r2SCAN predicts that CsMg4P3 (space group #123) (in the unit cell of CsMg4As3) has a mean NN distance of 2.764 Å and a mean first-shell distance at the P site of 2.656 Å.

PBEsol gives Cl6CsFrTi (space group #216) an electron effective mass of 2.52 m0.

PET-OMat-S (machine-learned potential) gives AuCa2Sb (space group #123) an enthalpy of formation of -0.86 eV per atom.

r2SCAN gives PS3Tl3 (space group #160) (remark: without LO-TO splitting) a highest-frequency Γ mode without LO–TO splitting of 437 cm⁻¹.